Formula	Symmetry	System	Method	Remark	Ionization energy [eV]
GaAlAs2	R3m	(11-20) slab, 6.0 Å thick film	r²SCAN	-	5.46
BiSbTe3	C2/m	isolated sheet, layer count 1	PBE0@PBE	-	5.59
BeZn2S2Se	P3m1	(11-20) surface, 5.6 Å film	WC	-	6.02
rock-salt SrO	Fm-3m	(001) surface, 10.3 Å film	PBE+D4	-	3.51
Cr4SO3Br4	-	isolated sheet	GGA-PBEsol	doubtful	5.51
Hf2PtNiGe2	R3m	(11-20) slab, 4.2 Å thick film	GGA-PBEsol	-	4.14
sodium tetrathiostannate (Na4SnS4)	P-42_1c	(0 0 1) slab, 3.5 Å thick film	LDA	-	5.83
SiGe	C2/c	(0 0 1) slab, H-capped slab of thickness 11.1 Å	GGA-PBEsol	-	4.80
CaMgSi	Pnma	(010) surface, 11.0 Å film	PBEsol+D3(BJ)	-	3.47
CuPt-ordered InAlP2	R3m	(11-20) slab, 6.1 Å thick film	WC	-	5.60
Pb2SO	-	isolated sheet	GGA-PBE	-	4.18
Cd2As2O7	-	(110) film, about 11 Å thick	GGA-PBEsol	-	7.30
SnPbSTe	R3m	(11-20) slab, 11.0 Å thick film	HSEsol	-	4.84
InScO3	C2/m	(100) surface, 11.5 Å film	GGA-PBE	-	6.04
Ga2TeSe	P3m1	isolated sheet, 2 monolayers	PBE+D3(BJ)	doubtful	4.84
Sn3S4Se2	C2/m	sheet, 2 layers	PBE0@PBE	-	6.96